Computed values

[PBEsol on r2SCAN geometries] TiN (Fm-3m), dissolved Bi, rich limits set by the pure elements or spontaneous vacancies, ignoring other compounds (remark: the same calculation in r2SCAN missed its lab check): equilibrium activation energy Q for diffusion via Ti vacancies in the Ti-rich limit, measured from its lowest-energy site = 5.76 eV, activation energy for N-vacancy-mediated diffusion at equilibrium under Ti-rich conditions, referenced to the most stable site = 4.18 eV, activation energy for Ti-vacancy-mediated diffusion at equilibrium under N-rich conditions, referenced to the most stable site = 3.23 eV, equilibrium activation energy Q for diffusion via N vacancies in the N-rich limit, measured from its lowest-energy site = 11.80 eV
[optB86b-vdW on r2SCAN geometries] TiSi₂ (titanium silicide) (Cmcm), Ru dissolved, Δμi ≤ 0 and vacancy E_f ≥ 0 as the only bounds on the rich limits, no limits from other compounds (remark: the same calculation in r2SCAN missed its lab check; this route is in doubt): equilibrium activation energy Q for diffusion via Ti vacancies in the Ti-rich limit, measured from its lowest-energy site = 9.60 eV, activation energy for Ti-vacancy-mediated diffusion at equilibrium under Si-rich conditions, referenced to the most stable site = 5.36 eV